compound	symmetry	functional	formation energy [eV per atom]
RbK5As2	P3m1	DFT-PBEsol	-0.31